Fe3Pt2Ni3 in Pmmm, neutral Fe vacancy (site 1 of 3), 32-atom cell by DFT-r2SCAN => density of states within about 0.4 eV of the Fermi level 0.609 states/eV per atom, spin polarisation near the Fermi level -54.11 %, net spin moment of the cell 46.56 μB, largest spin moment on one atom 3.317 μB
Ga2Al3PAs4 in R3m by DFT-PBEsol => lowest optical phonon at the zone centre (negative if imaginary) 47.78 cm⁻¹